First-principles data

Formula; Space group; Case; Theory; Mean distance to the nearest neighbour [Å]; Distance between the film's outermost nuclei [Å]; Shortest distance between two atoms [Å]
PdAsS; P213; (001) surface, 11.8 Å film; DFT-r2SCAN; 2.333; 10.35; 2.243
LaRu2AlO6; Pmn21; (110) surface plane, 8.9 Å film; DFT-r2SCAN; 1.919; 9.571; 1.748
manganese diantimonide; Pa-3; (111) surface plane, 7.5 Å film; DFT-PBEsol; 2.698; 5.813; 2.690
SrLaAgSTe2; Cmcm; (010) surface plane, 21.6 Å film; DFT-HSE06; 2.811; 19.91; 2.643
KMnVF6; P312; (11-20) surface plane, 8.2 Å film; DFT-r2SCAN; 1.987; 7.420; 1.816
PbHg4Se5; Imm2; (100) surface plane, 8.8 Å film; DFT-HSE06; 2.634; 7.085; 2.589
Sr2Pd4P3; I-4m2; (100) surface plane, 6.3 Å film; DFT-r2SCAN; 2.527; 4.848; 2.267
Cu4Al; P21/m; (100) surface plane, 8.4 Å film; DFT-r2SCAN; 2.467; 7.430; 2.416
VW; Imma; (001) surface plane, 17.4 Å film; DFT-r2SCAN; 2.634; 15.23; 2.612
AuCoS2; R-3m; (10-10) surface plane, 4.8 Å film; DFT-PBEsol; 2.209; 4.536; 2.097
Ti4PdS8; I-4m2; (110) surface plane, 9.9 Å film; DFT-r2SCAN; 2.353; 7.994; 2.262
Zn4SSe2Te; R3m; (11-20) surface plane, 8.0 Å film; DFT-HSE06; 2.397; 7.100; 2.272
YCuS2; P212121; (001) surface plane, 12.4 Å film; DFT-r2SCAN; 2.368; 12.11; 2.187
TaNi3; P63/mmc; (10-10) surface plane, 8.8 Å film; DFT-r2SCAN; 2.440; 6.994; 2.404
RuIn3; Pnma; (100) surface, 7.3 Å film; DFT-r2SCAN; 2.655; 6.498; 2.633
Rh5Zn4Si; P4/mmm; (101) surface plane, 8.7 Å film; DFT-r2SCAN; 2.475; 8.020; 2.298
WPtAu; P4/nmm; (001) surface plane, 12.3 Å film; DFT-r2SCAN; 2.733; 10.17; 2.703
MgVO3; Cmcm; (110) surface, 9.3 Å film; DFT-HSE06; 1.772; 7.972; 1.631
indium(III) sulfide; R-3c; (11-20) surface plane, 6.6 Å film; DFT-HSE06; 2.491; 5.727; 2.439
Cd3S2Te; Imm2; (100) surface, 6.4 Å film; DFT-HSE06; 2.541; 4.977; 2.463
TiCuGeSi; P4/nmm; (100) surface, 10.8 Å film; DFT-r2SCAN; 2.492; 9.506; 2.414
Sr2Au2PAs; P-6m2; (11-20) surface, 8.8 Å film; DFT-r2SCAN; 2.665; 7.143; 2.391
AgAl3; P4/nmm; (100) surface plane, 8.6 Å film; DFT-r2SCAN; 2.724; 7.093; 2.691
CoCuInBi; Pmc21; (110) surface plane, 12.9 Å film; DFT-PBEsol; 2.548; 12.21; 2.439